Simulation summary

Crystal & Space group & Case & Functional & Remark & E_f [eV] \\
\hline
rhombohedral Zn₂STe & R3m, rhombohedral & neutral Zn-on-Te antisite (ZnTe), vs. pure elements, 28 atoms/cell & PBE+D3 & doubtful: it includes the strain energy of another functional's geometry & 2.7 \\
LiCu2P2 & I4/mmm & neutral P-on-Li antisite, 25-atom cell, from the pure elements & DFT-PBE & - & 3.2 \\
monoclinic GaIn₄P₂As₃ & Cm, monoclinic & neutral H interstitial (Hᵢ), vs. pure elements, 30 atoms/cell & WC & doubtful: it includes the strain energy of another functional's geometry & 1.0 \\
trigonal Ga₂TeSe & P3m1, trigonal & neutral Se vacancy (VSe) (site 3 of 4), vs. pure elements, 48 atoms/cell & PET-MAD-S 1.6+D3(BJ) (machine-learned potential) & - & 3.6 \\
trigonal PtSeTe & P3m1, trigonal & neutral Te-on-Se antisite (TeSe), vs. pure elements, 27 atoms/cell & vdW-DF-C09 & doubtful: it includes the strain energy of another functional's geometry & 0.3 \\
trigonal SiC & P3m1, trigonal & neutral Si self-interstitial (Siᵢ), supercell of 40 atoms, under silicon-rich conditions & PET-OMat-S (machine-learned potential) & - & 8.2 \\
tetragonal AlGaSc₂N₄ & I4̄, tetragonal & neutral Ga-on-Al antisite (GaAl), vs. pure elements, 32 atoms/cell & DFT-PBEsol & - & 1.8 \\
CdHgZnTe3 & Imm2 & neutral Te interstitial, 30-atom cell, from the pure elements & DFT-PBEsol & doubtful: it includes the strain energy of another functional's geometry & 1.0 \\
Si4CGe3 & Amm2 & neutral Ge vacancy (site 2 of 2), 32-atom cell, from the pure elements & DFT (LDA) & doubtful: it includes the strain energy of another functional's geometry & 0.9 \\
monoclinic Cd₃SSe₂ & Cm, monoclinic & neutral Cd vacancy (VCd) (site 6 of 6), vs. pure elements, 36 atoms/cell & MACE-MPA-0+D3(BJ) (machine-learned potential) & - & 2.3 \\
trigonal AlGaSb₂ & P3m1, trigonal & neutral Sb-on-Ga antisite (SbGa), vs. pure elements, 36 atoms/cell & DFT (LDA) & doubtful: it includes the strain energy of another functional's geometry & 1.3 \\
monoclinic Ti₂SiGe & C2/m, monoclinic & neutral Ge vacancy (VGe), vs. pure elements, 28 atoms/cell & r²SCAN+rVV10 & doubtful: it includes the strain energy of another functional's geometry & 2.0 \\